According to GGA-PBEsol, the (110) surface plane of orthorhombic Ge1 Sc1 [Cmcm, #63] (11.1 Å film) has a γ_surf of 1.8 J m⁻². At the MACE-MPA-0 (machine-learned potential) level, the (010) surface of In3Al2GaN6 [Cm] (10.0 Å film) shows a γ_surf of 1.3 J m⁻². According to r2SCAN+rVV10, the (100) surface plane of orthorhombic Bi2 Se3 [Pnma, #62] (17.5 Å film) (remark: doubtful: it includes the strain energy of another functional's geometry) has a γ_surf of 0.2 J m⁻². According to vdW-DF, the (11-20) surface plane of trigonal As1 O6 Pb1 Sb1 [P312, #149] (5.2 Å film) (remark: doubtful: it includes the strain energy of another functional's geometry) has a γ_surf of 0.7 J m⁻².